Simulation summary

r2SCAN run on Nb₈Fe intermetallic (Fmmm) finished: max. atomic moment = 2.21 Bohr magnetons, magnetic polarization J = 0.00 T, abs((N_↑ − N_↓)/(N_↑ + N_↓)) at EF = 0.00 %, energy gain of the FM state over the most stable alternative spin configuration = -22 meV per magnetic atom